Calculated properties

Crystal	Space group	System	Theory	Remark	Work function [eV]
RhAsI	P3m1	sheet, 3 layers	DFT (PBEsol)	doubtful	4.62